DFT results

1. free-standing (110) slab of tetragonal (P42/nmc) HfO₂ with 6 cation layers, HCl adsorbed on both surfaces at 2 per 26 Å² each, indexed to lattice parameters 3.6, 3.6 and 5.2 Å: one-shot HSE06 on r²SCAN+rVV10 orbitals and geometries (remark: not checked against measurements; it may have no barrier to the lower form; only metastable) E_surf (mean of both faces, relative to the crystal and free HCl at 0 K) 0.12 J m-2, formation energy relative to monoclinic P21/c bulk and gas-phase HCl at 0 K 188.6 meV per cation
2. vacuum-separated ZrO₂ (010) slab containing 6 cation planes and constructed from the non-centrosymmetric orthorhombic structure (space group Pca2_1), polarization axis c, -3% applied biaxial strain, adsorbate-free: LDA on r²SCAN+rVV10 geometries (remark: not checked against measurements) E_surf (mean of both faces, relative to the equally strained crystal) 2.16 J m-2, energy relative to the unstrained bulk monoclinic (P21/c) phase 632.6 meV per cation, energy of the corresponding bulk at the same strain with respect to unstrained monoclinic (P21/c) bulk 65.0 meV per cation, abs(E_vac(top face) − E_vac(bottom face)) 0.03 eV
3. substrate-free Hf₀.₅Zr₀.₅O₂ film 6 cation layers thick, cut parallel to the (001) plane of the monoclinic P21/c crystal, hafnium and zirconium in alternating planes, 1 × (replacement of 3 O with 2 N) on each side per 27 Å² surface cell: r²SCAN+rVV10 (remark: not checked against measurements) E_surf (mean of both faces, relative to the crystal and free NH3 and H2O at 0 K) 5.35 J m-2, energy above the monoclinic bulk (space group P21/c), with NH₃ and H₂O referenced to the free molecules at 0 K 1481.6 meV per cation, bulk energy difference ΔE, parent phase minus monoclinic (P21/c) phase 0.4 meV per cation, energy to replace 3 O of the bare film with 2 N, using NH₃ and producing H₂O (negative if favored) 5.692 eV, abs(E_vac(top face) − E_vac(bottom face)) 0.07 eV, shift in bulk-based ionization potential from the bare-slab value (averaged over both surfaces) 0.31 eV